Simulation summary

Nb6SnPb (Pm-3) | PET-OMat-S (machine-learned potential) | compression modulus: 140 GPa
ZnSbTe2Cl (C2/m) | PET-MAD-S 1.6 (machine-learned potential) | compression modulus: 24 GPa
Be2Zn3SSe4 (Cm) | PET-MAD-S 1.6+D3(BJ) (machine-learned potential) | compression modulus: 72 GPa
LaAuGa2 (Cmcm) | PET-OMat-S (machine-learned potential) | compression modulus: 74 GPa
SnTe2 (P4_2/nmc) | rVV10 (remark: doubtful: it relaxed to a cell whose proportions differ from the given one's by over 8%) | compression modulus: 29 GPa
FeTa2O6 (C2/m) | DFT-PBEsol | compression modulus: 121 GPa
Ta5W2 (R-3m) | EAM (force field) | compression modulus: 219 GPa
Cs2Hg3Sn2S8 (P-1) | DFT-PBEsol | compression modulus: 16 GPa
Nb2MoSi (P4_2/mmc) | DFT-PBEsol | compression modulus: 220 GPa
In3PAs2 (Imm2) | SevenNet-0 (machine-learned potential) | compression modulus: 46 GPa
Ni5Ag3 (Fmmm) | EAM (force field) | compression modulus: 121 GPa
SiSnBi (Cm) | SevenNet-l3i5 (machine-learned potential) | compression modulus: 37 GPa